Simulation summary

Formula	Space group	Functional	Remark	Result
Zn2(TeO3)F2	Pnma	r2SCAN	-	electron band mass 1.80 m0
Li3PbF7	Cm	r2SCAN	-	convex hull distance ΔE_hull 71 meV/atom; E_coh 3.91 eV atom⁻¹; ρ 4.78 g/cm³; formation energy per atom including spin-orbit coupling -2.635 eV atom⁻¹
intermetallic Pd5PtIn6	Cmmm	r2SCAN	-	DOS(EF) 0.29 per eV per atom
Sr2Ge2Sb	P4/mbm	r2SCAN+rVV10	-	R at λ = 450 nm 47 %; R at λ = 550 nm 58 %; R at λ = 633 nm 51 %; R at λ = 650 nm 51 %
KC6OF5·2H2O	C2/c	r2SCAN+rVV10	-	theoretical smallest valence-to-conduction band separation at the same k-point 2.77 eV
C16H14N4	P-1	r2SCAN+rVV10	-	density of states effective mass for electrons 9.6 m0; Nc at 300 K 7.4e+20 per cm³; ΔE to next CB 0.01 eV; effective mass of holes 7.4 m0; valence band DOS mass 12 m0; NV (300 K) 1.1e+21 per cm³
lutetium molybdenum oxide Lu2MoO6	I-42m	r2SCAN	-	electron band mass 2.90 m0
intermetallic Zr3NbRu2	P4/mmm	r2SCAN	-	R at λ = 450 nm 52 %; R at λ = 550 nm 55 %; R at λ = 633 nm 60 %; R at λ = 650 nm 60 %
vanadium cobalt silicide VCoSi	Pnma	r2SCAN	-	shear modulus of elasticity 122 GPa; E-modulus 302 GPa; lateral contraction ratio ν 0.24; ρ 6.41 g/cm³; B 192 GPa; universal anisotropy index (5G_V/GR + KV/KR − 6) 0.45
CaNi5	Imma	r2SCAN	-	DOS(EF) 0.87 per eV per atom
yttrium tin bismuth nitride Y4SnBiN	Cmcm	r2SCAN+rVV10	-	magnetization M 0.22 Bohr magnetons per atom
C26H18Cl6N2O2	P-1	r2SCAN+rVV10	-	mean C Bader volume 10.2 Å³; mean H Bader volume 6.4 Å³; mean O Bader volume 13.3 Å³; mean N Bader volume 16.0 Å³; mean Cl Bader volume 30.2 Å³
intermetallic PdPtCuZn	F-43m	r2SCAN	-	ε2^inter(0.5 eV) 24; ε2^inter(0.75 eV) 26; ε2^inter(1 eV) 30; ε2^inter(1.25 eV) 27; ε2^inter(1.5 eV) 25; ε2^inter(2 eV) 18
Fe4CoNi	C2/m	r2SCAN	-	elastic constant C46 6.0 GPa
intermetallic CaMgZn11	C2/m	r2SCAN	-	heat of formation -0.12 eV atom⁻¹
sodium silver cerium bromide Na2AgCeBr6	C2	r2SCAN+U	-	minimum Ag–Br interatomic distance 2.84 Å; minimum Ce–Br interatomic distance 2.92 Å; minimum Na–Br interatomic distance 2.93 Å
intermetallic BaAu2InBi	I-4m2	r2SCAN+rVV10	metallic, and in good metals electrons carry most of the heat	bulk/shear modulus ratio 3.57; longitudinal sound velocity vL 2.88 km s⁻¹; shear-wave speed cs 1.30 km s⁻¹; average sound velocity 1.47 km s⁻¹; Debye temp. 145 K; minimal lattice thermal conductivity (k_min) 0.34 W/mK
intermetallic VFe5Pt6	Cmmm	r2SCAN	-	heat of formation -0.42 eV atom⁻¹
Ba3P3O10Cl	Pca21	r2SCAN	-	average Bader charge of Ba 1.69 e; average Bader charge of P 3.86 e; average Bader charge of O -1.59 e; average Bader charge of Cl -0.81 e
CoSb2S2O4F12	P-1	HSE06	-	theoretical smallest valence-to-conduction band separation at the same k-point 4.38 eV; theoretical band gap in the presence of spin-orbit coupling 4.37 eV
LaZnAsSe	R-3m	r2SCAN+rVV10	-	average Bader charge of La 1.75 e; average Bader charge of Zn 0.56 e; average Bader charge of As -1.19 e; average Bader charge of Se -1.12 e
KAg2FeV2O8	P-3	r2SCAN+U	-	mean K Bader volume 19.0 Å³; mean Ag Bader volume 18.5 Å³; mean Fe Bader volume 7.5 Å³; mean V Bader volume 7.3 Å³; mean O Bader volume 13.9 Å³
hafnium titanium phosphide HfTi3P	Pnma	r2SCAN	-	magnetization M 0.00 Bohr magnetons per atom
BaScPt2Ga2	P-3m1	r2SCAN	-	R at λ = 450 nm 46 %; R at λ = 550 nm 49 %; R at λ = 633 nm 62 %; R at λ = 650 nm 61 %
intermetallic CaAu6Zn6	P6/mmm	r2SCAN	-	magnitude of e²qQ/h at the Zn site 7.54 MHz; highest pure quadrupole resonance frequency of zinc 2.16 MHz
Sc3Ir3Ge2B	P-62m	r2SCAN	-	Sc 3d contribution to N(EF) in states per eV per Sc atom 0.37; Ir 5d contribution to N(EF) in states per eV per Ir atom 0.29; Ge 4s contribution to N(EF) in states per eV per Ge atom 0.008; Ge 4p contribution to N(EF) in states per eV per Ge atom 0.18; B 2p contribution to N(EF) in states per eV per B atom 0.16
Cs2SnF6	P-3m1	r2SCAN shifted to the HSE06 gap	-	threshold energy for direct absorption of 1 per micrometer 8.21 eV; theoretical blueshift of the absorption onset from the bandgap 0.16 eV; threshold energy for direct absorption of 10 per micrometer 8.60 eV; α_dir(589 nm) 0.00 per μm; limiting efficiency of a 0.5-micrometre-thick solar cell based on the direct absorption spectrum 0.0 %
intermetallic Ca2Pt3ZnGa4	P-4m2	r2SCAN	-	K0 101 GPa
CsNaThCl6	P-31c	r2SCAN+rVV10	-	EFG Vzz (Cs) -2.20 ×10²¹ V/m²; asymmetry parameter of the electric field gradient at Cs 0.00; magnitude of e²qQ/h at the Cs site 0.182 MHz; highest pure quadrupole resonance frequency of cesium 0.039 MHz; EFG Vzz (Na) 0.00 ×10²¹ V/m²; EFG Vzz (Th) -1.73 ×10²¹ V/m²
intermetallic Li2PtGa2	R-3m	r2SCAN	-	ε2^inter(0.5 eV) 22; ε2^inter(0.75 eV) 16; ε2^inter(1 eV) 11; ε2^inter(1.25 eV) 17; ε2^inter(1.5 eV) 15; ε2^inter(2 eV) 14
CuCdAlTe3	Cm	GW (G0W0@r2SCAN)	-	quasiparticle residue at the top of the valence band 0.74; CBM quasiparticle weight Z 0.79
VWF6	R-3	r2SCAN+U	-	magnetization M 0.62 Bohr magnetons per atom